Formula  Symmetry  Theory  Mean distance from the Se site to its 4 nearest neighbours [Å]
monoclinic HfZr₃Se₈ (hafnium zirconium selenide)  C2/m  GGA-PBE  2.865
Cd2MnZnSe4  Cm  GGA-PBE  2.605
CdZn2SeTe2  Cm  r²SCAN  2.540
CdHg4ZnSe6  Cm  GGA-PBEsol  2.617